According to RPBE + dilute-defect thermodynamics, a Si(Mo) center in Mo5Si3 in I4/mcm (mult. 4, site sym. -42m) (remark: not checked against measurements) has an E_f^eff (300 °C, stoichiometric) of 1.58 eV, an effective defect formation energy E_f,eff from the local Arrhenius slope of concentration at 300 °C, off-stoichiometric with 0.2 at.% excess Mo of 2.59 eV and an effective defect formation energy E_f,eff from the local Arrhenius slope of concentration at 300 °C, off-stoichiometric with 0.2 at.% excess Si of 0.00 eV.